{"formula": "Ho2 S4 Zn1", "sg": "Pnma", "case": "600 K", "xc": "DFT (r2SCAN)", "grain-interior phonon thermal conductivity parallel to a at 100 nm grain size [W/m-K]": 1.1, "κL ∥ b (within one 100 nm grain) [W/m-K]": 1.5, "intragranular κ_lat along the c axis (grain size 100 nm) [W/m-K]": 1.3}